Ag2Sc2Ba2Te5Se (space group Amm2, No. 38) was studied in HSE06 (remark: doubtful: it includes the strain energy of another functional's geometry), where its formation energy referenced to the Cmcm phases of BaScAgSe3 and BaScAgTe3 equals 0.604 meV atom⁻¹.